Relaxed structures from a DFT study of the reaction Si-N-H* + Ti(NMe2)4 → Si-N-Ti(NMe2)3* + HNMe2 (next cycle's ligand exchange; following N-H* + SiCl4 → N-SiCl3* + HCl and then N-SiCl3* + NH3 → N-SiCl2(NH2)* + HCl and then N-SiCl2(NH2)* + NH3 → N-SiCl(NH2)2* + HCl and then N-SiCl(NH2)2* + NH3 → N-Si(NH2)3* + HCl; the grafted Si is bonded to one NH of the surface) on β-Si3N4(0001) with 6.0 NH2 and 6.0 NH per nm²

They can include metastable forms, forms that only their symmetry keeps from distorting, and reference structures, such as a clean host or a free molecule. Many lattices were held, and may come from another functional. Learned potentials proposed many of the starting structures, and made any amorphous part.

A slab (6 C, 67 H, 75 N, 46 Si and 1 Ti atoms), relaxed in r2SCAN+rVV10 with the first 60 atoms held:
195
Lattice="13.1581 0 0 -6.5791 11.3953 0 0 0 30" pbc="T T F"
H 10.907 0.976 6
H 6.859 1.361 6
H 1.971 1.461 6
H 4.328 4.775 6
H 0.28 5.159 6
H 8.55 5.26 6
H -2.251 8.573 6
H 6.859 8.958 6
H 1.971 9.058 6
H 4.546 1.866 6.36
H -0.657 2.727 6.36
H 9.268 3.005 6.359
H -2.033 5.664 6.36
H 5.922 6.525 6.36
H 2.69 6.803 6.359
H 4.546 9.463 6.36
H -0.657 10.323 6.36
H -3.89 10.602 6.359
N 8.772 0 7.197
Si 10.487 0.212 7.197
Si 7.731 1.378 7.197
Si 1.52 2.207 7.197
N -0.203 2.392 7.197
N 4.609 2.426 7.197
N 8.752 2.779 7.197
N 2.193 3.798 7.197
Si 3.908 4.011 7.197
Si 1.152 5.177 7.197
Si 8.099 6.006 7.197
N -1.97 6.225 7.197
N 6.376 6.19 7.197
N 2.173 6.577 7.197
N -4.386 7.597 7.197
Si -2.672 7.809 7.197
Si 7.731 8.975 7.197
Si 1.52 9.804 7.197
N -0.203 9.989 7.197
N 4.609 10.023 7.197
N -4.406 10.375 7.197
N 4.386 0 8.649
N 10.985 1.02 8.649
N 1.97 1.372 8.649
N 6.782 1.406 8.649
Si 5.059 1.591 8.649
Si -1.152 2.42 8.649
Si 9.251 3.586 8.649
N -2.193 3.798 8.649
N 4.406 4.818 8.649
N 0.203 5.205 8.649
N 8.549 5.171 8.649
Si -1.52 5.39 8.649
Si 5.427 6.218 8.649
Si 2.672 7.384 8.649
N 4.386 7.597 8.649
N -2.173 8.617 8.649
N 1.97 8.969 8.649
N 6.782 9.003 8.649
Si 5.059 9.188 8.649
Si -1.152 10.017 8.649
Si -3.908 11.183 8.649
Si 10.493 0.2 10.103
Si 7.739 1.385 10.101
Si 1.503 2.207 10.102
N -0.222 2.391 10.098
N 4.616 2.413 10.094
N 8.76 2.79 10.093
N 2.191 3.798 10.13
Si 3.913 3.997 10.1
Si 1.16 5.19 10.101
Si 8.086 6.01 10.099
N -1.962 6.211 10.095
N 6.361 6.188 10.093
N 2.182 6.591 10.095
N -4.385 7.599 10.129
Si -2.664 7.798 10.102
Si 7.739 8.989 10.101
Si 1.505 9.8 10.108
N -0.219 9.988 10.094
N 4.618 10.009 10.094
N -4.399 10.39 10.094
N 2.194 11.391 10.129
Si 9.244 3.605 11.547
N 4.384 0.003 11.641
N 10.989 0.999 11.561
N 1.945 1.374 11.557
N 6.797 1.419 11.552
Si 5.079 1.587 11.554
Si -1.166 2.404 11.561
N 4.411 4.797 11.555
N 0.216 5.221 11.557
N 8.538 5.181 11.552
Si -1.505 5.386 11.556
Si 5.417 6.202 11.554
Si 2.671 7.402 11.555
N 4.39 7.595 11.646
N -2.167 8.599 11.556
N 1.94 8.967 11.569
N 6.798 9.019 11.555
Si 5.078 9.182 11.553
Si -1.165 10.009 11.554
Si -3.912 11.199 11.555
N 10.964 3.798 11.653
N -0.161 2.427 12.948
N 4.571 2.45 12.936
N 8.732 2.734 12.925
N 6.423 6.216 12.936
N -2.018 6.25 12.939
N 2.203 6.505 12.938
N -0.167 10.033 12.936
N 4.554 10.049 12.927
N -4.398 10.321 12.937
Si 10.463 0.22 13.026
Si 7.712 1.363 13.026
Si 1.537 2.204 13.021
Si 3.899 4.014 13.016
Si 1.151 5.157 13.014
Si 8.118 6.01 13.014
Si -2.68 7.825 13.019
Si 7.725 8.963 13.021
Si 1.524 9.81 13.04
N 8.764 0.003 13.171
N 2.193 3.793 13.179
N -4.383 7.598 13.186
H 4.18 1.817 13.634
H -0.471 3.15 13.601
H -2.434 5.615 13.621
H 2.996 6.39 13.577
H 6.092 6.917 13.601
H 4.198 9.419 13.643
H -3.642 10.278 13.62
H -0.513 10.715 13.612
H 9.429 2.813 13.658
H 1.925 7.919 14.25
N 6.754 1.297 14.444
N 2.102 1.37 14.425
N 4.33 4.932 14.41
N 0.146 5.096 14.423
N 8.666 5.17 14.431
N -2.227 8.72 14.428
N 1.973 8.922 14.439
N 6.709 8.893 14.401
H 1.789 0.416 14.55
N 10.963 0.962 14.502
H 11.852 1.445 14.515
H 5.303 5.16 14.55
H -0.518 5.852 14.54
H -1.239 8.908 14.55
H 5.972 9.572 14.528
H 8.251 4.264 14.604
H 6.104 2.034 14.668
H 10.272 1.411 15.086
H 7.19 0.854 15.248
H 2.022 1.901 15.283
H 3.865 4.688 15.274
H 0.659 4.918 15.277
H 8.629 5.741 15.267
H -2.659 8.399 15.285
H 7.1 8.602 15.286
H 6.323 6.525 15.925
H 4.18 10.738 15.873
Si 2.364 9.311 16.057
H 6.74 10.997 16.253
N 3.939 9.891 16.405
H 0.269 10.371 16.418
N 1.256 10.571 16.533
H 4.721 6.93 16.566
C 5.77 6.777 16.844
H 1.384 7.278 16.794
H 8.317 7.615 16.863
N 2.247 7.796 16.896
H 0.031 1.191 17.015
C 0.354 0.151 17.185
H 1.446 0.156 17.34
H 5.829 5.9 17.512
N 6.32 7.958 17.478
H 1.404 10.971 17.451
C 7.723 7.817 17.776
Ti 5.167 9.447 17.829
H 2.542 7.787 17.865
H 8.113 8.727 18.239
N 6.239 10.939 18.301
H 7.91 6.973 18.461
H 3.194 10.788 19.228
N 4.171 8.934 19.376
C -0.135 0.238 19.547
H -0.477 1.284 19.491
H 0.932 0.261 19.823
H 4.988 7.06 19.798
H 2.159 9.465 19.807
C 3.18 9.882 19.844
H 3.266 7.215 20.217
C 4.234 7.745 20.19
H 5.898 11.135 20.352
H 3.373 10.186 20.885
H 4.493 7.984 21.234

A slab (6 C, 67 H, 75 N, 46 Si and 1 Ti atoms), relaxed in r2SCAN+rVV10 with the first 60 atoms held:
195
Lattice="13.1581 0 0 -6.5791 11.3953 0 0 0 30" pbc="T T F"
H 10.907 0.976 6
H 6.859 1.361 6
H 1.971 1.461 6
H 4.328 4.775 6
H 0.28 5.159 6
H 8.55 5.26 6
H -2.251 8.573 6
H 6.859 8.958 6
H 1.971 9.058 6
H 4.546 1.866 6.36
H -0.657 2.727 6.36
H 9.268 3.005 6.359
H -2.033 5.664 6.36
H 5.922 6.525 6.36
H 2.69 6.803 6.359
H 4.546 9.463 6.36
H -0.657 10.323 6.36
H -3.89 10.602 6.359
N 8.772 0 7.197
Si 10.487 0.212 7.197
Si 7.731 1.378 7.197
Si 1.52 2.207 7.197
N -0.203 2.392 7.197
N 4.609 2.426 7.197
N 8.752 2.779 7.197
N 2.193 3.798 7.197
Si 3.908 4.011 7.197
Si 1.152 5.177 7.197
Si 8.099 6.006 7.197
N -1.97 6.225 7.197
N 6.376 6.19 7.197
N 2.173 6.577 7.197
N -4.386 7.597 7.197
Si -2.672 7.809 7.197
Si 7.731 8.975 7.197
Si 1.52 9.804 7.197
N -0.203 9.989 7.197
N 4.609 10.023 7.197
N -4.406 10.375 7.197
N 4.386 0 8.649
N 10.985 1.02 8.649
N 1.97 1.372 8.649
N 6.782 1.406 8.649
Si 5.059 1.591 8.649
Si -1.152 2.42 8.649
Si 9.251 3.586 8.649
N -2.193 3.798 8.649
N 4.406 4.818 8.649
N 0.203 5.205 8.649
N 8.549 5.171 8.649
Si -1.52 5.39 8.649
Si 5.427 6.218 8.649
Si 2.672 7.384 8.649
N 4.386 7.597 8.649
N -2.173 8.617 8.649
N 1.97 8.969 8.649
N 6.782 9.003 8.649
Si 5.059 9.188 8.649
Si -1.152 10.017 8.649
Si -3.908 11.183 8.649
Si 10.493 0.2 10.105
Si 7.739 1.39 10.1
Si 1.504 2.207 10.103
N -0.221 2.389 10.096
N 4.616 2.413 10.092
N 8.761 2.791 10.093
N 2.192 3.798 10.131
Si 3.913 3.998 10.101
Si 1.159 5.189 10.102
Si 8.086 6.006 10.101
N -1.963 6.211 10.094
N 6.362 6.19 10.093
N 2.182 6.59 10.093
N -4.386 7.597 10.131
Si -2.664 7.797 10.102
Si 7.738 8.987 10.101
Si 1.505 9.802 10.106
N -0.219 9.989 10.092
N 4.618 10.01 10.096
N -4.4 10.389 10.094
N 2.193 11.393 10.135
N 6.796 1.424 11.55
N 4.383 0.002 11.642
N 10.991 0.997 11.564
N 1.945 1.374 11.558
Si 5.077 1.587 11.551
Si -1.164 2.405 11.56
Si 9.246 3.598 11.555
N 10.965 3.796 11.647
N 4.413 4.801 11.554
N 0.214 5.22 11.556
N 8.533 5.173 11.555
Si -1.506 5.383 11.554
Si 5.419 6.205 11.554
Si 2.671 7.4 11.552
N 4.389 7.596 11.646
N -2.166 8.599 11.555
N 1.944 8.968 11.564
N 6.796 9.018 11.558
Si 5.076 9.183 11.556
Si -1.166 10.009 11.55
Si -3.914 11.199 11.555
N -0.158 2.426 12.942
N 4.544 2.45 12.925
N 8.753 2.72 12.934
N -2.02 6.246 12.935
N 6.425 6.218 12.935
N 2.202 6.498 12.928
N -0.163 10.034 12.929
N 4.554 10.044 12.939
N -4.401 10.321 12.939
Si 10.476 0.226 13.031
Si 7.716 1.363 13.021
Si 1.536 2.208 13.021
Si 3.894 4.024 13.012
Si 1.143 5.156 13.017
Si 8.12 6.006 13.017
Si -2.677 7.821 13.017
Si 7.728 8.958 13.017
Si 1.527 9.801 13.037
N 2.191 3.796 13.182
N -4.382 7.596 13.182
N 2.188 11.393 13.2
H 4.119 1.816 13.603
H 9.504 2.679 13.625
H -0.493 3.108 13.624
H -2.443 5.613 13.617
H 2.98 6.408 13.586
H 6.086 6.895 13.62
H 4.173 9.405 13.636
H -3.639 10.272 13.617
H -0.513 10.714 13.604
H 1.835 7.904 14.239
N 10.932 1.118 14.436
N 6.698 1.349 14.392
N 2.106 1.375 14.427
N 4.347 4.922 14.421
N 0.144 5.111 14.427
N 8.68 5.17 14.421
N -2.225 8.722 14.422
N 1.976 8.9 14.42
N 6.724 8.888 14.425
H 11.911 1.355 14.53
H 5.988 2.058 14.488
H 8.362 4.219 14.55
H 5.334 5.106 14.546
H -0.531 5.86 14.514
H -1.243 8.939 14.537
H 6.053 9.637 14.543
H 1.795 0.422 14.559
H 10.538 0.791 15.311
H 6.895 0.859 15.252
H 2.034 1.91 15.283
H 3.923 4.588 15.278
H 0.671 5.003 15.286
H 8.618 5.7 15.281
H -2.643 8.402 15.286
H 7.229 8.709 15.284
H 8.664 0.022 15.474
H -1.772 11.215 15.941
Si 2.347 9.242 16.062
H 8.285 2.547 16.215
H 4.441 8.109 16.279
N 2.035 10.907 16.358
H 4.849 2.229 16.461
H 4.612 9.738 16.523
N 3.972 8.957 16.569
H 0.483 7.892 16.713
H 9.82 3.163 16.853
N 1.448 8.072 16.947
H -0.805 10.109 16.941
C -1.403 11.028 16.963
C 8.765 2.973 17.106
H 8.286 3.948 17.298
N 5.966 0.741 17.465
C 5.222 1.979 17.47
H -2.283 10.841 17.602
H 5.849 2.802 17.821
Ti 7.805 0.411 17.877
H 1.615 7.95 17.934
H 4.34 1.913 18.129
N 8.622 2.087 18.243
H 3.39 10.86 19.137
H 10.303 2.798 19.311
C 9.226 2.604 19.446
N 1.311 10.665 19.383
H 2.876 9.253 19.65
H 8.761 3.556 19.748
H -0.692 10.252 19.798
C 2.667 10.328 19.768
H 0.406 8.872 20.038
C 0.305 9.966 20.14
H 9.104 1.895 20.268
H 2.87 10.601 20.815
H 0.377 10.197 21.215
